Computed values

Ag_4 cluster on the bare buckled-dimer Si(100) surface in its p(2×2) cell, most stable horizontal arrangement / r²SCAN+rVV10 / shortest Ag-Ag distance within the cluster: 2.81 Å / shortest distance to a surface Si atom: 2.49 Å / net Bader charge on the cluster: -0.04 e / net Hirshfeld spin moment on the cluster: 0.0 μB / adhesion energy against the free cluster frozen in this shape (positive if bound): 7.90 eV
a 2-atom Ag cluster on TiN(111), with a full layer of NH in the places of the next N, lowest flat-lying form / r²SCAN+rVV10 (remark: the flat form may be barely stable, or a saddle; an idealized termination) / shortest Ag-Ag distance within the cluster: 2.57 Å / shortest distance to a surface H atom: 2.41 Å / net Bader charge on the cluster: -0.07 e / net Hirshfeld spin moment on the cluster: 0.0 μB / adhesion energy against the free cluster frozen in this shape (positive if bound): 0.69 eV